At the r²SCAN+DMFT on the frontier bands at 600 K level, cubic KCoF3 (bands: r2scan, kelvin: 600) shows an instantaneous on-site magnetic moment along a single axis from dynamical mean-field theory applied to the frontier bands of 2.99 Bohr magnetons.
According to r²SCAN+DMFT on the frontier bands at 600 K, monoclinic Li2RhO3 (space group No. 12) (bands: r2scan, kelvin: 600) has an instantaneous on-site magnetic moment along a single axis from dynamical mean-field theory applied to the frontier bands of 1 Bohr magnetons.
At the r²SCAN+DMFT on the frontier bands at 600 K level, orthorhombic K2MnO4 (space group No. 62) (bands: r2scan, kelvin: 600) shows an instantaneous on-site magnetic moment along a single axis from dynamical mean-field theory applied to the frontier bands of 1 Bohr magnetons.
According to r²SCAN+DMFT on the frontier bands at 600 K, Li4CoTiO6 (space group P2/m) (bands: r2scan, kelvin: 600) has an instantaneous on-site magnetic moment along a single axis from dynamical mean-field theory applied to the frontier bands of 1.01 Bohr magnetons.
At the r²SCAN+DMFT on the frontier bands at 600 K level, monoclinic BaCrTeO6 (space group No. 9) (bands: r2scan, kelvin: 600) shows an instantaneous on-site magnetic moment along a single axis from dynamical mean-field theory applied to the frontier bands of 2 Bohr magnetons.